Q: What does DFT-PBEsol give for rhombohedral Zn₄Mg₃S₅Se₂ (#160) ([0001]–[112̄0] shear strain: +3.6%)?
A: The energy relative to the unstrained cell is 1.411 meV/atom and the shear stress is 0.580 GPa.

Task: estimate the DFT-r2SCAN result for LaAl (Pm-3m).
Answer: elastic constant C44 52.86 GPa, Poisson's ratio (Hill average) 0.244, longitudinal speed of sound in a polycrystal 4.359 km/s, transverse speed of sound in a polycrystal 2.536 km/s and elastic Debye temperature 277.1 K